- dissociation of adsorbed CH$_{3}$CH$_{2}$OH to adsorbed CH$_{2}$CH$_{2}$OH and H on Rh(111) with 1.9 preadsorbed acetylacetonate ligands per nm², 1.57 nm² cell, acac: acetylacetonate: r2SCAN+rVV10//rev-vdW-DF2 (remark: the same calculation in rev-vdW-DF2 missed its lab check on clean surfaces' barriers; the slab's lower magnetic state isn't used) activation barrier relative to the adsorbed reactant 0.68 eV, reverse activation barrier from the separately adsorbed products 0.75 eV
- aqueous cleavage of the Si-O bond of Si(OH)2-O in the ring Si(OH)2O(SiH2O)3 (a cluster model of SiO2) by OH⁻ with N(CH3)4⁺, with 3 extra water molecules treated explicitly, 1 mol L⁻¹ preassembled etchant, via an associative pathway: B3LYP-D4/C-PCM (remark: this method missed its lab check) ΔG at 25 °C from the lower to the upper of the two points defining the ωB97M-V barrier 67.6 kJ mol⁻¹
- perovskite-phase SrHfO$_{3}$ with 1 tungsten substituted for hafnium and 1 strontium vacancy for every 8 formula units, most stable configuration found, fully relaxed, P1 symmetry, pseudocubic a ≤ b ≤ c, clamped single-domain values at 0 K: DFT (LDA) (remark: not checked against measurements; the cell is polar, so this may be a frozen ferroelectric's response) ΔD/(ε$_{0}$ ΔE) along a between E = ±1 MV/cm 37.5, electric-field-induced polarisation at 1 MV/cm along the stiffer of the ±a directions 3.16 μC/cm2, stored energy density at 1 MV/cm along a (stiffer field polarity) 1.55 J/cm³, polarization change ΔP along a under 1 MV/cm applied in the dielectrically softer sense 3.31 μC/cm2, capacitive energy density at an a-axis electric field of 1 MV/cm with the softer polarity 1.66 J/cm³
- amorphous mixed oxide of indium, gallium and zinc in the atomic proportions 2:1:3, O atom (bonded to 2 In and 2 Zn at 1.96 to 2.27 Å), pristine, quenched model 5: HSE06 on r2SCAN geometries (remark: such values missed their lab check; a learned potential made the glass) C_Q (e²qQ/h) of ¹⁷O 3.47 MHz
- elementary step Si$_{3}$H$_{8}$* → SiH$_{3}$SiHSiH$_{3}$* + H* on the Co/Si-terminated CoSi(100) surface precovered by 2.6 acac nm⁻², 1.56 nm² cell, acac: acetylacetonate: harmonic transition-state theory on r2SCAN+rVV10//rev-vdW-DF2 (remark: the same calculation in rev-vdW-DF2 missed its lab check on clean surfaces' barriers; the slab's lower magnetic state isn't used) lg(k$_{rev}$/s⁻¹) at 300 °C, site-normalised, unit coverages 11.0, log10 of the unblocked reaction probability per gas-surface encounter at 300 °C (no blocking by the layer) 0.0
- near-interface N dangling-bond defect (N bonded to two Si) with additional H in Si$_{3}$N$_{4}$/Si(001), at a depth of 0.6 Å in the Si from interface 1: hybrid DFT (HSE06) (remark: one site in one model) total spin magnetic moment (q = 0) 0.00 μ_B
- gallium arsenide GaAs, La-for-Ga substitution (La$_{Ga}$), charge-neutral defect, La displaced from the lattice site after relaxation: HSE06 (partly with r2SCAN force constants) + T-matrix (remark: not checked against measurements; from a small supercell, whose images affect the defect strongly; rough, as an atom is too loosely held to be harmonic) lowest resonance frequency in phonon scattering from the phase shifts, including broad resonances 0.74 THz
- transfer of one hydrogen atom from CH$_{3}$OH* to the surface, leaving CH$_{2}$OH*, on Ir(111) initially covered with 1.9 Cp rings/nm², lateral cell area: 1.61 nm²: harmonic transition-state theory on rev-vdW-DF2 (remark: this method missed its lab check on clean surfaces' barriers; the layer has a lower arrangement that the search missed; any barrier to entering the layer is left out) log10 of the unblocked reaction probability per gas-surface encounter at 300 °C (no blocking by the layer) -4.7
- Ru(c-CCHCHCHCH)(CH$_{3}$)(CO)$_{2}$* → Ru(CH$_{3}$)(CO)$_{2}$* + c-CCHCHCHCH* on Ru(0001): harmonic transition-state theory on r2SCAN+rVV10//rev-vdW-DF2 (remark: the same calculation in rev-vdW-DF2 missed its lab check on barriers; a ligand is bound by another atom than usual) lg(k$_{rev}$/s⁻¹) at 300 °C, site-normalised, unit coverages 10.4
- amorphous In-Ga-Zn oxide (In:Ga:Zn = 1:3:2), O atom (bonded to 1 In, 1 Ga and 2 Zn at 1.86 to 2.26 Å), defect-free, quenched sample 8: DFT (r2SCAN) (remark: such values missed their lab check; a learned potential made the glass) C_Q (e²qQ/h) of ¹⁷O -2.57 MHz, EFG asymmetry parameter η 0.63
- initially bare W(110), then modified (added F: 4.7 per nm²), recoil ejection of WF from the surface, kick along the outward normal to the group WF as a whole with ligands that it shared with its neighbours, which has 10 W-W, 1 W-F and 1 F-W bonds to the surface and whose W lies 1.52 Å below the highest atom, 0.85 nm² cell at 0 K, one trajectory after a recoil of 11.75 eV: r2SCAN molecular dynamics height gain of the WF after 16.11 fs 0.530 angstrom, height gain of the WF after 33.52 fs 1.05 angstrom, height gain of the WF after 51.32 fs 1.52 angstrom, height gain of the WF after 74.58 fs 2.05 angstrom, height gain of the WF after 98.11 fs 2.50 angstrom, height gain of the WF after 132.54 fs 3.03 angstrom
- baddeleyite (ZrO$_{2}$), Pt-for-Zr substitution (Pt$_{Zr}$), charge -3, spin 1/2, about C1 symmetry, nucleus: Zr with 7 O at 2.08 to 2.31 Å and 1 Pt at 2.79 Å, 2.79 Å from the atom with the most spin: r2SCAN on HSE06 geometries (remark: hardly checked against measurements for such a metal; this charge is never the stable one; the isotropic part is numerically unsure by about 3 MHz; the isotropic part lacks core polarization; in a test radical the isotropic part was over 25% off the all-electron value) ⁹¹Zr isotropic hyperfine coupling constant 1.91 MHz
- clean (10$\bar{1}$0) facet of AlN, ordered monolayer of the sulfonic acid C4H10O3S (R-SO3H → RSO3* + H*, R = butyl, H* on a surface anion), 1-molecule cell, 3.24 molecules/nm²: BEEF-vdW on rev-vdW-DF2 geometries (remark: not checked against measurements) per-molecule reaction energy ΔE$_{r}$ (from the uncoated surface and gaseous reactant, ΔE$_{r}$ < 0 favorable) -4.93 eV
- a-InZnO (In:Zn = 1:1), O atom (neighbours Zn at 1.87 Å (which has 3 O), Zn at 1.94 Å (4 O), Zn at 2.03 Å (4 O), Zn at 2.14 Å (4 O); 2.28 Å from the defect) at an O vacancy (charge +2; the missing O was bonded to 1 In and 2 Zn; nearest metals Zn at 2.1 Å, Zn at 2.1 Å, In at 2.5 Å, In at 3.4 Å and Zn at 3.5 Å): r2SCAN ΔSCF (remark: not checked against measurements; a learned potential made the glass; without the cell's charged background, about 0.2 eV higher per unit of positive charge) O 1s binding energy relative to the average for oxygen in the defect-free film 0.60 eV
- amorphous In-Ga oxide (In:Ga = 3:1), O atom (bonded to 2 In and 1 Ga at 1.95 to 2.11 Å), defect-free, quenched sample 7: HSE06 on r2SCAN geometries (remark: such values missed their lab check; a learned potential made the glass) C_Q (e²qQ/h) of ¹⁷O 4.70 MHz
- amorphous mixed oxide of indium, gallium and zinc in the atomic proportions 3:1:1, mean spectrum of 8 random O atoms, non-defective cell, melt-quench realization 7, spectrum broadened by 1 eV, photon energies calibrated using the experimental ZnO peak: LAK with a full core hole on r2SCAN geometries (remark: not checked against measurements; a learned potential made the glass) O K-edge peak absorption cross section (single peak) 0.95 Mb